[PET-OMat-S (machine-learned potential)] KNiPS4 (P42/mnm), +3% biaxial strain in the (001) plane: cell volume per atom = 29 Å^3/atom
[DFT (PBEsol)] Ta2NbCN2 (Pm): cell volume per atom = 11 Å^3/atom